{"formula": "FeCuO", "sg": "P4/nmm", "case": "sheet, 2 layers", "xc": "rVV10+SOC", "remark": "not the ground state", "E_vac − EF [eV]": 4.8}
{"formula": "RbNbS3", "sg": "Cm", "case": "arsenic-on-sulfur substitution (As_S) (site 3 of 4), 1 in 18", "xc": "HSE06", "substitution energy [eV]": 1.8}